According to r²SCAN+rVV10, a rearranged form of fluorinated β-Ga2O3(010), with terminal F and bridging F, after replacing 1.5 O per nm² by 2 F each (1.37 nm² surface cell) (remark: from a provisional projection) has a mean ICOHP of the intact back bonds to F, O before the modification (surface Ga bonded to 1 F of the added atoms) of -4.55 eV and a mean ICOHP of the intact back bonds to F, O after the modification (surface Ga bonded to 1 F of the added atoms) of -4.54 eV.